| crystal | space group | functional | remark | ε_s |
|---|---|---|---|---|
| ordered Mg0.5Cd0.5Cl2 | C2/m | PBE+D3(BJ) | - | 6 |
| ordered GaP0.75As0.25 | Amm2 | PBEsol | doubtful | 13 |
| ordered Cd0.25Zn0.75Te | Pm | r2SCAN+D3(BJ) | - | 10 |
| ordered AlAs0.5P0.5 | P-4m2 | PBE | doubtful | 11 |